Calculated properties

We ran r²SCAN on MoP [P-6m2] (WC-type structure, in tension along [0001], other stresses relaxed) and found that its elastic modulus E in the small-strain limit is 417 GPa. When one Ar atom in silicon-rich hydrogenated amorphous silicon nitride (SiN:H) with 13% H (modelled as Si52N56H16) (at one cell's bottleneck, in a ring of 6 Si and 5 N atoms, centred 0.92 Å from the nearest atom of the undisturbed glass, closest contact Ar to N 2.52 Å) is calculated with r2SCAN+rVV10 (remark: not checked against measurements; the glass is a bond-switching model; bonds of the glass change), the permeation barrier (highest point on the lowest-barrier path through the glass, relative to the free gas) is 5.78 eV, the migration energy E_m (deepest site to the peak of the lowest-barrier path across the glass) is 5.65 eV and the zero-point vibrational energy correction to the permeation barrier height is 0.04 eV. We ran r²SCAN on a nearest-neighbor Hᵢ–F_S pair in molybdenite (MoS₂) [P6₃/mmc, no. 194] (2H polytype, at the measured lattice, charge -1, Cs symmetry, local vibrational mode: the 3rd highest of 4) and found that its wave number within the harmonic approximation is 872 1/cm and its harmonic LVM frequency ω after D-for-H substitution at the defect is 626 1/cm. When the aqueous cleavage of the Si-H bond of SiH(CH3)2-H (a cluster model of hydrogen-rich SiC or SiCO) by F⁻ (1 M etchant, 3 more waters treated explicitly, associative channel) is calculated with ωB97M-V/SMD//B3LYP-D4 (remark: this method missed its lab check), the ΔE‡_elec(gas) contribution to ΔG‡ (25 °C) is 35.5 kJ mol⁻¹, the continuum solvation contribution to ΔG‡ at 25 °C is 22.9 kJ mol⁻¹, the ZPE contribution to ΔG‡ at 25 °C is -9.4 kJ mol⁻¹, the ΔH‡_thermal (25 °C, excl. ZPE) is -1.5 kJ mol⁻¹ and the -TΔS term in the Gibbs free energy barrier at 25 °C is 53.4 kJ mol⁻¹. We ran r2SCAN+rVV10 on a shorted capacitor of wurtzite AlN (0001) between W(110) electrodes (8 cation planes thick, bcc W strained to fit the film, abrupt single-domain model, polarized from bottom to top, with one N vacancy in the layer of cation plane 2 from the bottom, one per 42 Å², neutral cell) (remark: not checked against measurements) and found that its uncorrected E_vac relative to N₂ at 0 K is 5.21 eV, its defect-induced Bader electron gain of the bottom electrode's own atoms is 0.53 and its electron donation from the defect to the top electrode (TE) atoms by Bader partitioning is 0.01. When the surface reaction TaF₅* + H* ⟶ TaF₄* + HF* over Si-terminated TaSi₂(101̄2) with 13.8 nm⁻² of preadsorbed H (periodic surface cell of 1.53 square nanometres) is calculated with r2SCAN+rVV10//rev-vdW-DF2 (remark: the same calculation in rev-vdW-DF2 missed its lab check on clean surfaces' barriers; the surface itself rearranges; the barrier may be too high, as the path starts above the reactants' lowest state; the layer rearranges into a higher form than its reference, and a lower one may exist; the barrier may be too low, as DFT didn't follow the whole path; DFT didn't follow the whole path), the E_a relative to separately adsorbed reactants is 2.35 eV. We ran r²SCAN on a Ga atom (bonded to 4 O; 3.90 Å from the defect) at interstitial H (charge +1; as a hydroxyl; nearest metals In at 2.6 Å, Zn at 2.7 Å, In at 2.7 Å, Ga at 2.7 Å and In at 3.0 Å) in a-InGaZnO (In:Ga:Zn = 2:1:2) (remark: such values missed their lab check; a learned potential made the glass) and found that its NQCC C_Q for Ga-71 is 14.6 MHz and its asymmetry parameter of the nuclear quadrupole interaction is 0.60. We ran ωB97X-D3(BJ) on gaseous MoO2(CH3CH2O)Cl and found that its μ is 3.94 D. We ran r²SCAN on Na on In's site in InAl3As4 [P-43m] (an ordered alloy) and found that its sodium Bader net charge at a total defect charge of 0 is 0.79 e and its sodium Bader net charge at a total defect charge of -2 is 0.78 e. We ran rev-vdW-DF2 on CH₂OH(ads) → HCHO(ads) + H(ads) on the Rh(100) surface (remark: this method missed its lab check) and found that its activation barrier relative to the adsorbed reactant is 0.58 eV. We ran HSE06 ΔSCF on r2SCAN+rVV10 geometries on an N atom (in C6H16HfN2; bonded to 2 C and Hf) of the adsorbed product of the step O-H* + O-Hf(NEtMe)3* → (O)2Hf(NEtMe)2* + HNEtMe (earlier: Hf(NEtMe)4 binds at O-H and loses NEtMe as HNEtMe) on amorphous InGaZnO4 with 6.9 OH per nm² (coverage 0.86 per nm²) (remark: its lab check passed, but had no case like this; one small patch, and a learned potential made the glass; the surface is metastable, as it has a lower form; the product may have lower forms) and found that its N 1s binding energy (referenced to the vacuum level of the adsorbate-free surface, calibrated to one measured line) is 402.97 eV. We ran RPBE ΔSCF on r2SCAN+rVV10 geometries on a Cl atom (bonded to 3 Ru of the surface) of the adsorbed product of the step SiCl4 → SiCl3* + Cl* on adsorbate-free Ru (0001) facet (0.99 nm⁻² coverage) (remark: its lab check passed, but had no case like this; the product may have lower forms) and found that its BE(Cl 2p3/2) relative to the Fermi edge with single-line experimental calibration is 198.92 eV. We ran r²SCAN on an O atom (bonded to 2 In and 1 Ga; 3.99 Å from the defect) at interstitial H (charge -1; as H on metal; nearest metals In at 1.9 Å, Ga at 1.9 Å, Zn at 2.0 Å, Ga at 3.1 Å and Ga at 3.3 Å) in amorphous In-Ga-Zn oxide (In:Ga:Zn = 1:3:2) (remark: such values missed their lab check; a learned potential made the glass; usually not the lowest form at this charge) and found that its ¹⁷O QCC (C_Q) is 5.84 MHz and its asymmetry parameter of the nuclear quadrupole interaction is 0.17. We ran LAK on r2SCAN geometries on an O atom (bonded to 3 Ga; 3.91 Å from the defect) at an O vacancy (charge +2; the missing O was bonded to 1 Ga and 3 Zn; nearest metals Ga at 2.2 Å, Zn at 2.7 Å, Zn at 2.8 Å, Zn at 2.8 Å and Zn at 3.1 Å) in gallium zinc oxide (amorphous, 1 Ga per 1 Zn) (remark: such values missed their lab check; a learned potential made the glass; includes a lasting rearrangement of the glass) and found that its ¹⁷O QCC (C_Q) is 4.96 MHz. We ran binary-encounter-Bethe (BEB) theory on G0W0 levels//ωB97X-D3(BJ) on gaseous WCp(CO)(NO) (name: carbonyl(cyclopentadienyl)(nitrosyl)tungsten) (remark: not checked against measurements; a ground state's spin is unsure) and found that its total ionization cross section at an incident electron energy of 50 eV is 23.4 Å², its total ionization cross section at an incident electron energy of 70 eV is 24.7 Å², its total ionization cross section at an incident electron energy of 100 eV is 24.2 Å², its total ionization cross section at an incident electron energy of 200 eV is 19.4 Å², its total ionization cross section at an incident electron energy of 500 eV is 11.6 Å² and its total ionization cross section at an incident electron energy of 1000 eV is 7.04 Å². We ran HSE06 on r2SCAN geometries on an extra Ir atom in amorphous Ta3N5 (charge +2, Fermi level at mid-gap, mean over cells' lowest sites) (remark: not checked against measurements; a learned potential made the glass; charge or spin leaves the guest in some cells) and found that its solution energy referenced to the isolated Ir atom is -6.65 eV. We ran rev-vdW-DF2 on an ordered monolayer of the carboxylic acid C5H10O2 (R-COOH → RCOO* + ½ H2, R = butyl) on Nb(110) (clean surface) (4.34 molecules/nm², 1 per cell) (remark: this kind of calculation missed its lab check; a carboxylate has bent over, and binds through its carbon too) and found that its molecular layer thickness, taken as the vertical distance from the uncoated surface's top atom to the layer's top atom, H not counted is 5.8 Å. We ran harmonic transition-state theory on RPBE//rev-vdW-DF2 on the reaction Al(C2H5)2F* → Al(C2H5)2* + F* on Al/Ru-terminated RuAl(110) and found that its log10(k_f/s⁻¹) at 200 °C is 8.5, its log10(k_f/s⁻¹) at 300 °C is 9.3, its log10(k_f/s⁻¹) at 400 °C is 9.9, its log10 of the backward rate constant in site⁻¹ s⁻¹ at 300 °C and unit coverages is 12.5 and its log10 of the reaction probability per incident gas molecule at 300 °C is -4.3. We ran PW6B95-D3(BJ)//ωB97X-D3(BJ) on the product complex of the gas-phase ligand exchange TiH(N(CH3)2)2Cl + SiH4 → TiH2(N(CH3)2)2 + SiH3Cl (singlet) (remark: not checked against measurements) and found that its enthalpy change from the free reactants at 298 K is 78.0 kJ mol⁻¹. When the reaction SiH3N(CH3)2* → SiH2N(CH3)2* + H* on Si-terminated NiSi2(111) precovered with 3.5 N(CH3)2 per nm² (1.15 nm² cell) is calculated with harmonic transition-state theory on RPBE//rev-vdW-DF2 (remark: may be too fast, as any rise to the separated fragments isn't counted), the log10 of the reactive sticking coefficient at 300 °C, neglecting site blocking by the layer is -21.1. When gaseous Ni(CO)(CNMe) (name: carbonyl(methyl isocyanide)nickel) is calculated with binary-encounter-Bethe (BEB) theory on G0W0 levels//ωB97X-D3(BJ) (remark: not checked against measurements), the total ionization cross section at an incident electron energy of 50 eV is 14.0 Å², the total ionization cross section at an incident electron energy of 70 eV is 15.3 Å², the total ionization cross section at an incident electron energy of 100 eV is 15.6 Å², the total ionization cross section at an incident electron energy of 200 eV is 13.6 Å², the total ionization cross section at an incident electron energy of 500 eV is 8.90 Å² and the total ionization cross section at an incident electron energy of 1000 eV is 5.68 Å². We ran r2SCAN-D4/SMD//B3LYP-D4 on the aqueous cleavage of the Nb-N bond of NbO(OH)2-NHNbO(OH)2 (a cluster model of the oxidised surface of a nitride of Nb) by water (3 further explicit waters, in pure water, hydrolysis) (remark: this method missed its lab check; the change with temperature is unreliable; the metal has fewer neighbors than in many solids, so may react far more easily than its film; the metal may hold too few waters; ωB97M-V's barriers on metals are below measured ones; forms with a further bridge, which can be much lower, were left out) and found that its per-bond log10 TST rate (rate in s⁻¹) in water alone at T = 80 °C is 8.7 and its per-bond log10 TST rate (rate in s⁻¹) in water alone at T = 160 °C is 9.6. We ran rev-vdW-DF2 on an ordered monolayer of the carboxylic acid C13H23F3O2 (R-COOH → RCOO* + ½ H2, R = 12,12,12-trifluorododecyl) on bare Au(111) (4.58 molecules per nm², 1 per cell) (remark: this kind of calculation missed its lab check; such changes were mostly too negative; without the herringbone reconstruction) and found that its work function shift relative to the uncoated surface is 0.61 eV. When an ordered alloy with Hf on 1 of 16 W sites in W [Im-3m] (neutral W15Hf cell of symmetry Pm-3m, in tension along [100], other stresses relaxed) is calculated with r²SCAN, the lateral strain ε_lat parallel to [010] at 15% axial extension is -4.2 %, the lateral strain ε_lat parallel to [010] at 17.5% axial extension is -5.1 % and the lateral strain ε_lat parallel to [010] at 20% axial extension is -6.0 %.